crystal  space group  method  calculated band gap [eV]
ZrSnS4  P-3m1, #164  PBE+D3(BJ)  0.76